Simulation summary

## diamond cubic Si [#227], Al_Si-C_i pair, charge 0, spin 1/2, about C2v symmetry, nucleus: Si with 4 Si at 2.33 to 2.36 Å, 3.24 Å from the atom with the most spin, mean of 4 alike
r2SCAN on HSE06 geometries results
remark: the isotropic part lacks core polarization
isotropic ²⁹Si hyperfine coupling a: -36.1 MHz
axial ²⁹Si hyperfine coupling b (A∥ = a + 2b): -4.44 MHz